PBEsol predicts that CoZnO₂ (space group P3m1) (P3m1 order with 17% unlike pairs) (remark: doubtful) has a magnetic moment of 0.73 μB/atom.

PBE gives Ta₃Cr₂AlB₅ (space group P6₃/mmc) a magnetic moment of 0.00 μB/atom.

PBEsol predicts that BiVSe4 (space group Cmmm) (on the lattice of BiNbSe4) has a magnetic moment of 0.06 μB/atom.

revPBE predicts that MnPdAgIn (space group F-43m) has a magnetic moment of 1.06 μB/atom.